Simulation summary

1. La₂O₄Sr in Fd3̄m, phosphorus at the oxygen position, 1 of 16 replaced: PBEsol net μ_spin per cell 1 μB
2. Tl4PbTe3 in I4/mcm, Sb substituting for Te (10-fold site), 16.7% Sb: vdW-DF-C09 (remark: doubtful) net μ_spin per cell 0.379 μB, max. atomic spin moment ms 0.158 μB
3. scheelite-type YVO4 in I41/a, Cu substituting for V, 1 in 4: PBEsol net μ_spin per cell 3.999 μB, max. atomic spin moment ms 0.986 μB
4. Cd3Hg2SeTe4 in R3m, As substituting for Te (next to 1 Cd and 3 Hg), 1 in 16: r2SCAN (remark: doubtful: the moment doesn't fit the electron count, so bands are partly filled on this k-mesh) net μ_spin per cell 0.555 μB, max. atomic spin moment ms 0.056 μB
5. TlGeF2Br in P-1, neutral Tl vacancy, 30-atom cell: BEEF-vdW net μ_spin per cell 0.999 μB, max. atomic spin moment ms 0.244 μB
6. 2H-S₂Sn, chromium at the tin position, 1 of 9 replaced: LDA+U (remark: doubtful: the moment doesn't fit the electron count, so bands are partly filled on this k-mesh) net μ_spin per cell 2.964 μB, max. atomic spin moment ms 3.122 μB
7. RbAgF2 in R-3m, neutral Rb vacancy, 28-atom cell: PBEsol net μ_spin per cell 1 μB, max. atomic spin moment ms 0.093 μB
8. Mo3VS6Se2 in P-6m2, neutral Se vacancy, 36-atom cell: HSE06 (remark: doubtful) net μ_spin per cell 0.500 μB, max. atomic spin moment ms 0.152 μB